Computed values

Formula; Method; Remark; Result; lab value
orthorhombic Si2N2O (010) covered by orthorhombic Ca2Ge (100); r2SCAN+rVV10 with HSE06 band edges; -; "hole barrier from Ca2Ge into Si2N2O 3.69 eV; electron barrier from Si2N2O into Ca2Ge -2.27 eV"; -
cubic ZrOS (100) covered by trigonal BaMg2Bi2 (0001); r2SCAN+rVV10 with HSE06 band edges; -; "hole barrier from BaMg2Bi2 into ZrOS 2.85 eV; electron barrier from ZrOS into BaMg2Bi2 -0.06 eV"; -
cubic CdS (100) covered by tetragonal AlInAs2 (001) [zincblende (100)], coincidence cell 2; DFT-HSE06; not checked against measurements; "hole barrier from AlInAs2 into CdS 1.06 eV; electron barrier from CdS into AlInAs2 0.36 eV"; -
I4/mmm Ca2ZnN2(001) on F-43m ZnS(100); r2SCAN+rVV10 with HSE06 band edges; -; "hole barrier from Ca2ZnN2 into ZnS 1.63 eV; electron barrier from ZnS into Ca2ZnN2 -0.18 eV"; -
rhombohedral KLaO2 (0001) covered by orthorhombic InVO4 (010); r2SCAN+rVV10 with HSE06 band edges; -; "hole barrier from InVO4 into KLaO2 -3.69 eV; electron barrier from KLaO2 into InVO4 -4.18 eV"; -
R-3m Sr3V2O8(0001) on P63mc BeO(0001)A; r2SCAN+rVV10 with HSE06 band edges; -; "hole barrier from Sr3V2O8 into BeO -0.94 eV; electron barrier from BeO into Sr3V2O8 -5.30 eV"; -
tetragonal Ca2ZnN2 (001) covered by monoclinic In2Ge2O7 (010); r2SCAN+rVV10 with HSE06 band edges; -; "hole barrier from In2Ge2O7 into Ca2ZnN2 -3.48 eV; electron barrier from Ca2ZnN2 into In2Ge2O7 -1.20 eV"; -
cubic GaAs (110) covered by cubic ZnSe (110); r2SCAN+rVV10 with HSE06 band edges; -; "hole barrier from ZnSe into GaAs -1.01 eV; electron barrier from GaAs into ZnSe 0.02 eV"; "the interface of GaAs with ZnSe: valence band offset = 0.96 eV (GaAs's edge is the higher, (110) face, ZnSe grown on GaAs at 300 °C, XPS), conduction band offset = 150 meV (ZnSe's edge is the higher, film, MBE ZnSe on n-type GaAs; varies with growth conditions, tunable pump photoreflectance)"